Computed values

Formula	System	Method	Remark	Result
amorphous In-Ga-Zn oxide (In:Ga:Zn = 2:3:1)	Zn atom (bonded to 4 O; 3.60 Å from the defect) at an O vacancy (charge 0; the missing O was bonded to 1 In and 2 Ga; nearest metals Ga at 1.4 Å, Ga at 1.7 Å, In at 2.3 Å, Ga at 3.5 Å and Zn at 3.6 Å)	DFT (r2SCAN)	such values missed their lab check; a learned potential made the glass	⁶⁷Zn quadrupole coupling C_Q (eQV_zz/h) 19.0 MHz; electric field gradient asymmetry parameter 0.22
6-atom molybdenum cluster supported on monolayer SnS2 in the 1T phase	lowest-energy geometry found, no chemical reaction with the support	rev-vdW-DF2	the same calculation in r2SCAN+rVV10 missed its lab check; rests on an intact structure that is metastable against reacting with the surface; the program warned about an electronic state; a cluster reacted with the surface in this method; the flat form isn't level	energy gain per atom on clustering of isolated adatoms (positive if clustering is favorable) 0.18 eV; formation energy per atom with respect to bulk metal 1.69 eV; Eb/n relative to isolated gas-phase atoms (positive = bound) 5.07 eV; energy required to break up into separate 3- and 3-atom clusters on the surface 2.80 eV